Calculated properties

Rb2VBr4I2 in #12 was studied in PBEsol, where its average distance from the V site to its 6 nearest neighbors equals 2.543 Å.
ordered VSe0.75S1.25 in #8 was studied in rVV10, where its average distance from the V site to its 6 nearest neighbors equals 2.429 Å.
GaVO4 in #13 was studied in HSE06, where its average distance from the V site to its 6 nearest neighbors equals 1.875 Å.
Within r2SCAN+D3(BJ), WV2S2Se4 in #8 is found to have an average distance from the V site to its 6 nearest neighbors of 2.446 Å.